First-principles data

With r2SCAN, against HSE06's band edges, we obtain for Be incorporated on the Ga sublattice in beta-gallium oxide (No. 12) a defect's acceptor level, above the valence-band top of 1.57 eV and a defect's deepest level, from the nearer band edge of 1.57 eV.